We ran rev-vdW-DF2//r2SCAN+rVV10 on InMe3 adsorbed on dried amorphous SiO2, with strained, exposed Si and 1.4 free OH per nm² (molecular adsorbate, areal density 0.69 nm⁻²) (remark: the same calculation in r2SCAN+rVV10 missed its lab check; one small patch, and a learned potential made the glass; the surface is metastable, as it has a lower form; at best metastable, as a reacted form is lower in r2SCAN+rVV10) and found that its ΔE_ads (negative means binding) is -0.71 eV.